crystal  space group  case  method  remark  result
IrO2(100) slab  P4_2/mnm  11.2 Å thick film  LDA  -  D(E) averaged from about 0.2 eV below to about 0.2 eV above E_F 0.782 states/eV per atom
Fe5Si(010) slab  Cmmm  11.8 Å thick film  r²SCAN  -  D(E) averaged from about 0.2 eV below to about 0.2 eV above E_F 0.694 states/eV per atom; spin polarisation in the vicinity of the Fermi level -50.19 %; maximum local spin moment 2.953 μ_B
ScTa4Fe5(110) slab  P4/mmm  8.6 Å thick film  r²SCAN  -  D(E) averaged from about 0.2 eV below to about 0.2 eV above E_F 0.829 states/eV per atom; spin polarisation in the vicinity of the Fermi level 5.13 %; maximum local spin moment 2.375 μ_B
SrZn2Sn2(010) slab  P2_1/m  6.8 Å thick film  r²SCAN  doubtful  D(E) averaged from about 0.2 eV below to about 0.2 eV above E_F 0.400 states/eV per atom